Calculated properties

| Formula | Space group | Case | Method | Remark | Average electron effective mass [mₑ] |
|---|---|---|---|---|---|
| Lu1 O7 Sc1 Si2 | C2, monoclinic | ε_biax = +2.4% in the (100) plane | DFT (PBEsol) | - | 2.23 |
| As2 In3 Li1 Se2 | P-4m2, tetragonal | - | RPBE | - | 0.07 |
| Pb2ZrTiO6 | Imm2 | - | DFT (r2SCAN) | doubtful: the cell's symmetry or starting geometry may have kept it from a lower structure | 0.90 |
| Al1 Cu1 Ge1 Se4 | I-4, tetragonal | +2% (100) biaxial strain, out-of-plane dimension fixed | DFT (PBEsol) | - | 0.14 |